Calculated properties

Formula	Symmetry	Functional	Result
SrYPuO6	P-31c	r2SCAN	hole mass (in the ab plane) 9.3 m_e; hole mass (along c) 2.6 m_e
Ag4P3Se4	P-1	r2SCAN	volume 23.5 Å³/atom